First-principles data

With r²SCAN, we obtain for Si at the Mo(110)/TiN(111) coincidence interface with Ti-terminated TiN (on the most open Mo position, 1 solute per 0.98 nm², 14:13 surface-cell ratio, 0.8° in-plane rotation, TiN under 0.2% and -2.7% strain) (remark: not checked against measurements; an idealized interface, with no sites tried inside the TiN) a segregation energy from a substitutional site in bulk Mo (negative if bound) of -0.30 eV.
With r²SCAN, we obtain for copper at the Σ11 (332)[1$\bar{1}$0] symmetric tilt boundary of body-centered cubic Mo (solute concentration at the boundary of 1 atom/0.93 nm²) (remark: this method missed its lab check) a segregation energy from a substitutional site in bulk Mo (negative if bound) (most stable site) of -1.10 eV.
With r²SCAN, we obtain for Ti at the coincidence-site interface formed by Mo(110) and wurtzite-type AlN(000$\bar{1}$) with N termination (solute on the most compressed Mo site, one per 0.84 nm², 6:5 cell match, 19.5° rotation, AlN strain 1.4% and -0.6%) (remark: not checked against measurements; an idealized interface, with no sites tried inside the AlN) a segregation energy from a substitutional site in bulk Mo (negative if bound) of -0.39 eV.
Calculations on F at the Mo(110)/TaN(0001) coincidence interface with Ta-terminated WC-type TaN (preferred interstitial site, one solute in every 1.05 nm², 15:14 surface cells coincident, 0.4° twist, TaN lattice strained by 1.4% and -0.7%) with r²SCAN (remark: not checked against measurements; an idealized interface, with no sites tried inside the TaN) yield a segregation energy from a substitutional site in bulk Mo (negative if bound) of -1.91 eV.
Calculations on F at the coincidence interface of Mo(110) with Ru(0001) (one solute atom per 1.05 nm², matched at 15:16 surface cells, rotated by 24.7°, Ru strained by 3% and 0.9%) with GGA-PBEsol (remark: not checked against measurements; an idealized interface, with no sites tried inside the Ru) yield a segregation energy from a substitutional site in bulk Mo (negative if bound) (most stable site) of -1.33 eV.
With GGA-PBEsol, we obtain for Ti at the Mo/SiO$_{2}$ coincidence phase boundary, (110) plane of Mo against the O-terminated (0001) plane of α-quartz SiO$_{2}$ (area per solute 1.19 nm², supercell with 17:6 surface cells, rotation angle 4.7°, in-plane strains in SiO$_{2}$ of -0.9% and -4.3%) (remark: not checked against measurements; an idealized interface, with no sites tried inside the SiO2; the partner has distorted) a segregation energy from a substitutional site in bulk Mo (negative if bound) (most stable site) of -0.88 eV.
With RPBE, we obtain for interfacial Ag in the Mo(110)/Al$_{2}$O$_{3}$(0001) coincidence interface (alpha polymorph of Al$_{2}$O$_{3}$, Al-terminated) (area per solute 0.77 nm², supercell with 11:4 surface cells, rotation angle 7.1°, in-plane strains in Al$_{2}$O$_{3}$ of 2.4% and -3.9%) (remark: not checked against measurements; an idealized interface, with no sites tried inside the Al2O3; the cell's two interfaces act on each other across the thin layer) a segregation energy from a substitutional site in bulk Mo (negative if bound) (most stable site) of -1.30 eV.
Calculations on Re at the coincidence interface of Mo(110) with β-Si3N4(0001) (one solute atom per 1.05 nm², matched at 15:2 surface cells, rotated by 19.5°, Si3N4 strained by 3.6% and 1.5%) with GGA-PBEsol (remark: not checked against measurements; an idealized interface, with no sites tried inside the Si3N4) yield a segregation energy from a substitutional site in bulk Mo (negative if bound) (most stable site) of -0.43 eV.